Computed values

compound & symmetry & system & method & remark & result \\
\hline
NH$_2$/NH-terminated β-Si$_3$N$_4$(0001) with 6.0 NH$_2$ nm⁻² and 6.0 NH nm⁻² & - & N atom (in C4H14N3Ti; bonded to 2 C and Ti; accepting an H bond from N; one of 2 alike) of the adsorbed product of the step N-Ti(NMe2)3* + NH3 → N-Ti(NH2)(NMe2)2* + HNMe2 (earlier: Ti(NMe2)4 binds at N-H and loses NMe2 as HNMe2), coverage 0.67 per nm² & HSE06 ΔSCF on r2SCAN+rVV10 geometries & not checked against measurements; the product may have lower forms & N 1s core-level shift (CLS) referenced to N bonded to 2 C and Ti in a free Ti(NMe2)4 molecule -0.83 eV \\
wurtzite GaN & - & Mg at the Ga position (Mg$_{Ga}$), charge -1, atom: N with 3 Ga at 1.91 Å and 1 Mg at 2.03 Å, 2.0 Å from the defect & PBEsol ΔSCF on r2SCAN geometries & such values missed their lab check & N 1s core-level binding energy shift from the defect-free crystal -1.01 eV \\
α-cristobalite SiO2(101) with 4.9 single silanols per nm² & - & N atom (in C6H20HfN3O3Sn; bonded to 2 C and Hf; one of 2 alike) of the adsorbed product of the step Sn-O-H* + Hf(NMe2)4 → Sn-O-Hf(NMe2)3* + HNMe2 (earlier: SnCl4 binds at O-H and loses Cl as HCl, then H2O replaces the grafted group's Cl with OH, releasing HCl (three times)), coverage 0.61 per nm² & r2SCAN ΔSCF on r2SCAN+rVV10 geometries & not checked against measurements; the product may have lower forms & N 1s ΔBE (ref.: N bound to 2 C and 1 Hf in gaseous Hf[N(CH3)2]4) 0.32 eV; N 1s core-level shift in the initial-state approximation, referenced to N bonded to 2 C and Hf in gas-phase Hf[N(CH3)2]4 0.79 eV; part of the N 1s core-level shift arising from screening of the core hole, referenced to N bonded to 2 C and Hf in tetrakis(dimethylamino)hafnium vapor -0.47 eV \\
Ru(0001), with a quarter layer of O in hcp hollows (2×2) & - & N atom (in C6H18HfN3; bonded to 2 C and Hf, and to Ru of the surface) of the adsorbed product of the step Hf(NMe2)4 → Hf(NMe2)3* + NMe2*, coverage 0.99 per nm² & PBEsol ΔSCF on r2SCAN+rVV10 geometries & not checked against measurements; the product may have lower forms & ΔBE(N 1s) vs. N bonded to 2 C and Hf in Hf(NMe2)4(g) after adding Φ of the adsorbate-free surface 0.57 eV \\
wurtzite AlN & P63mc & interstitial H next to interstitial N, charge 0, atom: N with 4 Al at 1.84 to 1.89 Å, 2.5 Å from the defect & HSE06 ΔSCF on r2SCAN geometries & such values missed their lab check & N 1s core-level binding energy shift from the defect-free crystal -0.34 eV \\
bare RuAl(110) & - & N atom (bonded to H, C and N) of intact adsorbed benzotriazole, coverage 1.00 per nm² & r2SCAN ΔSCF on r2SCAN+rVV10 geometries & not checked against measurements & core-level N 1s binding-energy shift (relative to N bonded to H, C and N in gaseous benzotriazole, after adding the adsorbate-free surface's work function) -2.01 eV; initial-state part of the N 1s shift (relative to N bonded to H, C and N in gaseous benzotriazole, after adding the adsorbate-free surface's work function) 0.91 eV; final-state (screening) part of the N 1s shift (relative to N bonded to H, C and N in gaseous benzotriazole, after adding the adsorbate-free surface's work function) -2.92 eV \\
clean Si(100)-p(2×2) surface with asymmetric dimers & - & N atom (in C6H18N3Sn; bonded to 2 C and Sn) of reacted Sn(NMe2)4 (split into C6H18N3Sn (on Si) and C2H6N (on Si)), coverage 0.85 per nm² & HSE06 ΔSCF on r2SCAN+rVV10 geometries & not checked against measurements; other products may be lower & N 1s core-level shift relative to N bonded to 2 C and Sn in gas-phase Sn(NMe2)4 -0.34 eV \\
model structure 2 for Si$_3$N$_4$ capped with SiO$_2$ & - & N atom (bonded to 3 Si at 1.68 to 1.82 Å; 2.8 Å from the defect's centre; 6.6 Å into the amorphous Si3N4 from the interface) at an N dangling bond (backed by two Si) (charge -1; 5.1 Å into the amorphous Si3N4 from the interface) in a stack & r2SCAN ΔSCF on HSE06 geometries & atoms' shifts narrowly missed their lab check; one small model of the interface & N 1s core-level shift relative to the same atom in the defect-free structure -0.89 eV \\
HfO$_2$ (amorphous, 6.7 surface OH per nm²) & - & N atom (bonded to 2 C and Zr, and to Hf of the surface) of intact adsorbed ZrCp(NMe2)3, coverage 0.84 per nm² & r2SCAN ΔSCF on r2SCAN+rVV10 geometries & not checked against measurements; one small patch, and a learned potential made the glass; a bond of the surface opens & N 1s CLS w.r.t. N coordinated to 2 C and 1 Zr in the free CpZr(NMe2)3 molecule -0.36 eV; initial-state part of the N 1s shift (relative to N bonded to 2 C and Zr in gaseous ZrCp(NMe2)3) 0.45 eV; final-state (screening) part of the N 1s shift (relative to N bonded to 2 C and Zr in gaseous ZrCp(NMe2)3) -0.81 eV \\
α-Al$_2$O$_3$ & - & C-N pair (C$_{O}$–N$_{O}$), charge -1, atom: N with 3 Al at 1.83 to 1.91 Å and 1 C at 1.85 Å, part of the defect & HSE06 ΔSCF on r2SCAN geometries & such values missed their lab check & N 1s core-level shift with respect to N_O in the -1 charge state 1.26 eV \\
bare TiN(100) & - & N atom (in C9H17HfN2; bonded to 2 C and Hf, and to Ti of the surface; one of 2 alike) of the adsorbed product of the step HfCp(NMe2)3 → Hf(C5H5)(NMe2)2* + NMe2*, coverage 0.86 per nm² & r2SCAN ΔSCF on r2SCAN+rVV10 geometries & not checked against measurements; the program warned about the relaxation's electronic state; the product may have lower forms; the hole is probably overscreened in this small cell & ΔE$_B$(N 1s) relative to gas-phase CpHf(NMe2)3 (N bound to 2 C and Hf), with Φ of the adsorbate-free surface added to the adsorbate's E$_B$ -1.03 eV; final-state (screening) part of the N 1s shift (relative to N bonded to 2 C and Hf in gaseous HfCp(NMe2)3, after adding the adsorbate-free surface's work function) -1.96 eV \\
bare Mo(110) & - & N atom (bonded to N and O, and to 2 Mo of the surface) of intact adsorbed N2O, coverage 0.89 per nm² & PBEsol ΔSCF on r2SCAN+rVV10 geometries & not checked against measurements; at best metastable, as a reacted form is lower & core-level N 1s binding-energy shift (relative to N bonded to N and O in gaseous N2O, after adding the adsorbate-free surface's work function) -7.58 eV \\